## ScNiSn (P$\bar{6}$2m, hexagonal), r2SCAN structure
r2SCAN+SOC + Boltzmann transport with a constant mean free path results
remark: not checked against measurements
three-axis-averaged transverse orbital Δρ/ρ(0) at Bℓ = 100 T nm (ℓ the mean free path): 1.3 %
three-axis-averaged transverse orbital Δρ/ρ(0) at Bℓ = 1000 T nm (ℓ the mean free path): 53 %
orbital Δρ/ρ (B ∥ I, three-axis average, Bℓ = 100 T nm): 0.57 %
orbital Δρ/ρ (B ∥ I, three-axis average, Bℓ = 1000 T nm): 22 %

## adsorbed CuCl on Al-terminated θ-CuAl$_{2}$(001)
RPBE//rev-vdW-DF2 results
remark: the same calculation in rev-vdW-DF2 missed its lab check; some starts fell apart, so it may be short-lived
ΔE$_{ads}$ (negative for stable adsorption): -2.73 eV
formation energy w.r.t. Cu(s) + HCl(g) + H$_{2}$(g): -1.10 eV

## dissociation of aqueous [Ga(C$_{6}$H$_{5}$O$_{2}$)(H$_{2}$O)$_{4}$]²⁺ into [Ga(C$_{6}$H$_{4}$O$_{2}$)(H$_{2}$O)$_{4}$]⁺ and H⁺, ligand, in any protonation state: catecholate
DLPNO-CCSD(T)/CBS//B3LYP-D4 plus ωB97M-V/SMD solvation with no outer waters and a literature proton hydration energy results
remark: the same calculation in ωB97M-V/SMD missed its lab check; the method's mean absolute error on like measurements is 4.4 log units
acid ionization constant (pK_a) at 25 °C: -4.9

## MoO$_{2}$I$_{2}$ + HI → MoO(OH)I$_{3}$ (addition, gas phase)
ωB97X-D3(BJ) results
Hirshfeld charge at the Mo center of the product: 0.70 e

## Ta (Im-3m), interstitial H, in the lowest form on its migration path
PBEsol results
remark: this method missed its lab check
lowest principal value of the force dipole tensor (positive when it dilates the crystal): 3.4 eV
second-largest principal component of the elastic dipole tensor (positive if the defect expands the lattice): 3.4 eV
largest principal value of the elastic dipole tensor (positive for lattice expansion): 3.7 eV

## cyclo[CH(SiCl$_{3}$)CHCHCHCH](ad) → Cp(ad) + SiCl$_{3}$(ad) on Ni$_{2}$Si(100) (δ phase, Ni-terminated, b < a < c)
rev-vdW-DF2 results
remark: this method missed its lab check
E$_{TS}$ − E$_{IS}$, with the adsorbed reactant as initial state: 1.20 eV
E$_{TS}$ relative to the gas-phase reactant: -1.01 eV

## non-crystalline HfO$_{2}$ layer over a non-crystalline Al$_{2}$O$_{3}$ underlayer, O atom (bonded to 3 Hf at 2.06 to 2.12 Å; 1.5 Å from the defect's centre; 5.9 Å into the amorphous HfO2 from the interface) at interstitial H (charge +1; 4.7 Å into the amorphous HfO2 from the interface) in a stack
PBEsol ΔSCF on HSE06 geometries results
remark: atoms' shifts narrowly missed their lab check; one small model of the interface
O 1s binding energy shift with respect to the same atom without the defect: 0.44 eV
initial-state contribution to the O 1s core-level shift relative to the same atom without the defect: 0.40 eV
contribution of final-state screening to the oxygen 1s XPS shift compared with the same atom without the defect: 0.04 eV

## YPd$_{2}$Si$_{2}$ (I4/mmm, tetragonal)
r2SCAN results
remark: not checked against measurements
Pd-s fraction of the projected DOS at the Fermi energy: 3 %
Pd p-orbital share of the PDOS at E$_{F}$: 3 %
Pd d-orbital share of the PDOS at E$_{F}$: 32 %

## NH$_{2}$/NH-terminated β-Si$_{3}$N$_{4}$(0001) (6.0 NH$_{2}$ nm⁻², 6.0 NH nm⁻²), band of the Si-N stretch of NH2 bonded to Si (mixed with the motion of the slab's own bonds; one mode per cell) at the reacting site after the step N-H* + SiMe3(NMe2) → N-SiMe2(NMe2)* + CH4, 1.5 nm² cell
rev-vdW-DF2 results
remark: the product may have lower forms
average interatomic distance in the bonds that stretch: 1.729 angstrom

## an O vacancy in amorphous InGaZnO4 of low density (4.75 g/cm³), mean over samples, Fermi level at the conduction band minimum, against ½O2
r2SCAN results
remark: a learned potential made the glass; not checked against measurements
formation energy E^f[X^q] of the lowest-energy site, q = +2: 2.56 eV
formation energy E^f[X^q] of the lowest-energy site, q = 0: 2.59 eV

## Ni, diffusion of interstitial B, path: the lowest for long-range travel
PBEsol results
remark: the same calculation in RPBE missed its lab check
lowest principal value of the elastic dipole difference, saddle point minus orientation-averaged ground state (positive = expansive): -8.1 eV
intermediate principal value of the saddle-point elastic dipole tensor relative to the orientation-averaged ground state (positive = expansive): -1.7 eV
maximum eigenvalue of the elastic dipole difference P$_{saddle}$ − ⟨P$_{gs}$⟩, with ⟨ ⟩ the average over orientations (positive = expansive): 17.7 eV

## equilibrium in water between reactants [SbF$_{5}$(OH)]⁻ + HF and products [SbF$_{6}$]⁻ + H$_{2}$O
ωB97M-V/C-PCM//B3LYP-D4 with no outer waters results
remark: not checked against measurements, and ωB97M-V/SMD's mean absolute error on binding constants is 8.1 log units
decimal logarithm of the equilibrium constant K at 25 °C: 3.1

## Cl⁻ production by DEA to gas-phase SeCl$_{4}$ with SeCl$_{3}$ as the neutral fragment
PBE0-D3(BJ)//ωB97X-D3(BJ) results
remark: not checked against measurements
thermochemical threshold at 0 K: -1.65 eV

## gas-phase reaction InCl2(NHtBu) → InCl2 + NHtBu
PBE0-D3(BJ) results
remark: not checked against measurements
bond strength as the dissociation enthalpy at T = 298 K: 251.3 kJ/mol
entropy of reaction, ΔS$_{rxn}$ (T = 298 K, P = 1 bar): 183 J/(mol K)

## isolated Ru adatom on an unsupported hBN monolayer
HSE06 results
remark: such sites, shapes and spins missed their lab check
d$_{NN}$(Ru–B), q = -1: 2.28 angstrom
Ru Bader charge, charge state -1: -0.37 e

## intermediate in the aqueous oxidation of the Si-C bond of Si(OH)3-CH3 (a cluster model of a low-k organosilicate) by H2SO5, 3 further explicit waters, etchant at 1 mol/L, its parts already together, multistep oxidation; at this point: adduct
ωB97M-V/SMD//B3LYP-D4 results
Wiberg index of the scissile Si–C bond to the leaving group: 0.78
IAO charge on the central Si atom: 1.78 e
IAO partial charge of the leaving carbon atom: -0.93 e

## baddeleyite (ZrO$_{2}$), Mo interstitial, in the growth that favours it most, with chemical potentials relative to the elements of 0 eV for Mo
r2SCAN with HSE06 band edges results
remark: a lower state may be missing; an unsure finite-size correction; not checked against measurements
formation energy E$_{f}$ of the defect with charge +6 for a Fermi level at the top of the valence band: -9.28 eV
formation energy E$_{f}$ of the defect with charge +5 for a Fermi level at the top of the valence band: -8.56 eV
formation energy E$_{f}$ of the defect with charge +4 for a Fermi level at the top of the valence band: -6.91 eV
formation energy E$_{f}$ of the defect with charge +3 for a Fermi level at the top of the valence band: -4.89 eV
formation energy ΔE$_{f}$ with the Fermi level at the center of the bandgap: 2.92 eV

## gas-phase formation of SiCl$_{3}$OCH$_{3}$ and HCl from SiCl$_{4}$ and CH$_{3}$OH by protonolysis
transition-state theory with Eckart tunneling on PBE0-D3(BJ)//ωB97X-D3(BJ) results
remark: the same calculation in ωB97M-V missed its lab check on rates
common logarithm of the high-pressure limiting rate coefficient in cm³ molecule⁻¹ s⁻¹ at 100 °C: -23.1
common logarithm of the high-pressure limiting rate coefficient in cm³ molecule⁻¹ s⁻¹ at 200 °C: -21.2
common logarithm of the high-pressure limiting rate coefficient in cm³ molecule⁻¹ s⁻¹ at 300 °C: -19.9
common logarithm of the high-pressure limiting rate coefficient in cm³ molecule⁻¹ s⁻¹ at 400 °C: -19.0

## monoclinic HfO$_{2}$($\bar{1}$11) hydroxylated to 2.3 bridged and 2.3 terminal OH groups/nm², O atom (in C13H17HfO; bonded to C and Hf, and to Hf of the surface) of the adsorbed product of the step O-H* + Hf(MeCp)2Me(OMe) → O-Hf(MeCp)2(OMe)* + CH4, coverage 0.76 per nm²
r2SCAN+rVV10 results
remark: the product may have lower forms
bond length d(O-C): 1.44 angstrom
bond length d(O-Hf): 2.11 angstrom
length of the O-Hf bond to the substrate: 2.24 angstrom
Δz above the uppermost heavy atom of the adsorbate-free surface: 0.6 angstrom

## Si, pair made of C at a substitutional site and a C interstitial, charge -1, spin 1/2, about C2v symmetry, nucleus: C with 1 C at 1.44 Å and 2 Si at 1.89 Å, part of the defect and with the most spin
PBEsol on HSE06 geometries results
A$_{iso}$(¹³C): 42.2 MHz
axial component b of the carbon-13 hyperfine tensor (A∥ = a + 2b): 40.6 MHz
spin density integrated over the atom's Voronoi cell: 0.448 electrons

## a-In-Zn-O (In:Zn = 2:1) containing an O_i defect
HSE06 (relaxed in HSE06) results
remark: a learned potential made the glass; not checked against measurements, and a related check on crystals missed
spread (1σ) of the 0/-2 defect transition level over sites: 0.16 eV
spread (1σ) of the 0/-1 defect transition level over sites: 0.26 eV
spread (1σ) of the -1/-2 defect transition level over sites: 0.18 eV
σ[ε(0/-2) − E$_{V}$] over sites: 0.16 eV
σ[ε(0/-1) − E$_{V}$] over sites: 0.25 eV
σ[ε(-1/-2) − E$_{V}$] over sites: 0.19 eV

## gas-phase dissociation CHCl=CHCl → CHClCH + Cl, parent molecule: (Z)-1,2-dichloroethylene
CCSD(T)//ωB97X-D3(BJ) results
remark: not checked against measurements
BDE at 0 K: 3.98 eV

## adsorbate-free Ru(0001), O atom (bonded to Ru, and to 2 Ru of the surface; one of 2 alike) of intact adsorbed RuO4, coverage 0.99 per nm²
PBEsol ΔSCF on r2SCAN+rVV10 geometries results
remark: not checked against measurements; partly dissociated, with a bond stretched by over 18%; at best metastable, as a reacted form is lower
O 1s XPS chemical shift referenced to O bonded to Ru in the free RuO$_{4}$ molecule after addition of the adsorbate-free surface's work function: -4.27 eV

## hydrogenated amorphous silicon carbonitride (SiCN:H) with 21% H (modelled as Si46N32C26H28), reaction Si-N + H2O → Si-OH + H-N of one molecule with one Si-N bond, at one 1.79 Å bond picked as typical, with the attacked Si bonded to 3 N and 1 C, and the leaving N to 3 Si at angles of 116° and 120° to the bond, at the transition state
r2SCAN+rVV10 results
remark: the glass is a bond-switching model; the attacked bond doesn't fully break; a higher saddle may lie on the way
ν$_{imag}$ (rest of the glass frozen): 777 cm⁻¹
Si···N separation of the attacked centre and the leaving atom: 2.05 angstrom
interatomic distance from the attacked Si center to the O of the reacting molecule: 1.88 angstrom
distance between the O of the molecule and the transferred H: 1.21 angstrom
N(leaving)–H(transferred) distance: 1.25 angstrom

## Al$_{3}$V (I4/mmm, tetragonal), 0.2 at.% excess Al, D022 structure
PBEsol + dilute-defect thermodynamics results
remark: the same calculation in r2SCAN missed its lab check on diffusion in compounds
effective E$_{a}$ of diffusion by the Al vacancy mechanism at 300 °C, basal plane, sum of formation and migration energies: 2.91 eV
in-plane (⟂ c) effective diffusion activation energy at 300 °C, V vacancy mechanism, including formation and migration terms: 3.70 eV
apparent basal-plane diffusion activation energy at 300 °C, V antisite–vacancy complex mechanism, formation plus migration: 5.99 eV
effective activation energy for Al interstitial-mediated diffusion in the basal plane at 300 °C (formation + migration): 5.34 eV

## SiH$_{3}$Br adsorbed on C49 TiSi$_{2}$(021) with Si termination (a < c < b setting)
rev-vdW-DF2 results
remark: some starts fell apart, so it may be short-lived
adsorption zero-point energy difference, adsorbed minus free state: 0.01 eV
q$_{ads}$ (Bader): -0.14 e
change in work function due to adsorption of one adsorbate per 1.36 nm²: 0.00 eV
harmonic ν$_{max}$ of the adsorbate: 2175 cm⁻¹

## α-cristobalite SiO$_{2}$(101) surface with 4.9 single silanol groups per nm², Hf atom (in C6H17HfN2; bonded to H and 2 N, and to 2 O of the surface) of the adsorbed product of the step O-Hf(NEtMe)3* + H2 → O-HfH(NEtMe)2* + HNEtMe (earlier: Hf(NEtMe)4 binds at O-H and loses NEtMe as HNEtMe), coverage 0.61 per nm²
r2SCAN ΔSCF on r2SCAN+rVV10 geometries results
remark: its lab check passed, but had no case like this; its calibration, in a metal, may not carry over; the product may have lower forms; less sure for a transition metal in a compound
Hf 4f7/2 binding energy (referenced to the vacuum level of the adsorbate-free surface, calibrated to one measured line): 20.95 eV

## Nb (Im$\bar{3}$m, cubic), vacancy-mediated Al diffusion, on Nb's site, paired with a vacancy of Nb
RPBE on r2SCAN geometries results
remark: the same calculation in r2SCAN missed its lab check on differences between solutes
diffusion activation energy at the equilibrium vacancy concentration: 3.09 eV
extrinsic diffusion activation energy (fixed vacancy concentration): 0.47 eV

## amorphous TiO$_{2}$ with 4.1 OH per 100 Å² of surface, reaction O-[C3H9Si]* + MoO2Cl2 → O-MoOCl2(O[C3H9Si])* at a full inhibitor layer of (dimethylamino)trimethylsilane (bound by SiMe3(NMe2) + H* → SiC3H9* + C2H7N; 3.4 per nm²), 1.46 nm² cell, gas at 10 Pa
transition-state theory on optB88-vdW//r2SCAN+rVV10 results
remark: not checked against measurements; one patch of a glass that a learned potential made; with estimated vibrations
Arrhenius activation energy of the reaction from the adsorbed state at 400 °C: 1.27 eV
log10 of the rate constant from the adsorbed state in s⁻¹ at 400 °C: 2.2
log10(k$_{rev}$/s⁻¹) at 400 °C: 3.1
log10 of the site-normalised forward rate (s⁻¹) at 400 °C, reverse step neglected: -6.6

## I_Rh in Rh(110) (site depth 4.0 Å)
r2SCAN+rVV10 on rescaled rev-vdW-DF2 geometries results
remark: the same calculation in rev-vdW-DF2 missed its lab check on pure metals
E$_{f}$(I_Rh) vs. HI(g) − 0.5 H$_{2}$(g) and solid Rh: 2.32 eV
energy of the impurity at this site relative to the same kind of site 5.2 Å deep (negative means more stable here): -0.09 eV

## La$_{2}$Cu$_{2}$In (P4/mbm, tetragonal), r2SCAN structure
LAK + Boltzmann transport with a constant mean free path results
remark: the same calculation in r2SCAN missed its lab check; the mean Hall coefficient's sign depends on the scattering that is assumed
low-field ordinary Hall constant at 295 K for a field applied along the a direction (positive if hole-like): 0.220 ×10⁻¹⁰ m³/C
ordinary weak-field Hall coefficient at 295 K with the field along the c axis (negative for electron-like carriers): 2.70 ×10⁻¹⁰ m³/C
direction-averaged ordinary low-field Hall coefficient R$_{H}$ at 295 K (negative for electrons): 1.05 ×10⁻¹⁰ m³/C

## gaseous PtMe2(cod), name: (1,5-cyclooctadiene)dimethylplatinum
B2GP-PLYP-D3(BJ)//ωB97X-D3(BJ) results
remark: not checked against measurements; more diffuse functions might bind the anion more; the ion is at best metastable; a dipole-bound anion wouldn't show in this basis
electron affinity (adiabatic): -0.18 eV